Q: What does MACE-MPA-0 (machine-learned potential) give for RuMoN2 (space group C2/c)?
A: The Debye temperature from elastic constants is 564.0 K.

Q: What does r2SCAN meta-GGA give for Pb2Zn2S3Se (space group P3m1)?
A: The cell volume per atom is 27.0 Å³/atom.

Q: What does DFT (PBE) give for L12 FePd3?
A: The magnetization M is 1.09 Bohr magnetons per atom.
In the lab, FePd3 (Pm-3m) shows a saturation moment per atom of 1.1 μB (Cu3Au type, atomically ordered, low temperature).

Q: What does DFT (PBEsol) give for Sc2O2Se (space group I4/mmm) (at 5 GPa)?
A: The cell volume per atom is 13.8 Å³/atom.

Task: estimate the MS2 result for GaB3N3As (space group Pmm2).
Answer: calculated band-gap energy 1.34 eV

Task: estimate the r2SCAN meta-GGA result for ordered W0.5Mo0.5S0.25Te1.75 (space group Pm) (+2% uniaxial strain along [100]).
Answer: average electron effective mass 0.65 m0

Task: estimate the DFT-LDA result for InCuSe (space group Pma2) (remark: doubtful: it includes the strain energy of another functional's geometry).
Answer: E_form 0.04 eV per atom

Task: estimate the DFT (PBE) result for AgAu2 (space group P6_3/mmc).
Answer: cell volume per atom 18.2 Å³/atom

Task: estimate the HSE06@PBE result for Sn6SiO8 (space group P6_3mc) (+1% uniaxial strain along [0001], other dimensions held).
Answer: calculated minimum direct band gap 2.601 eV

Task: estimate the DFT (PBE) result for In3Ga3N4As2 (space group P3m1).
Answer: calculated band-gap energy 0.00 eV

Task: estimate the DFT (PBEsol) result for AgLaO2 (space group R-3m).
Answer: calculated minimum direct band gap 2.971 eV

Q: What does Stillinger-Weber (force field) give for ordered ZnSe0.25S0.75 (space group P-43m)?
A: The cell volume per atom is 20.8 Å³/atom.

Q: What does rev-vdW-DF2 give for manganese disulphide (space group Pnnm) (remark: not the ground state)?
A: The largest local magnetic moment (spin contribution) is 0.974 μB and the energy relative to the pyrite phase is -82.60 meV per atom.
In experiments on MnS2 (Pa-3), the ordered moment is 5 μB (for Mn, 4.2 K).

Task: estimate the MS2 result for hexagonal antiperovskite SbBa3N.
Answer: calculated band-gap energy 0.98 eV

Task: estimate the vdW-DF result for ordered MoSSe0.5Te0.5 (space group P3m1).
Answer: cell volume per atom 22.9 Å³/atom

Task: estimate the revPBE result for ordered Hf0.75Zr0.25O2 (space group I-42m) (remark: doubtful: it includes the strain energy of another functional's geometry).
Answer: relative energy vs. Pmm2 ordering 0.095 meV per atom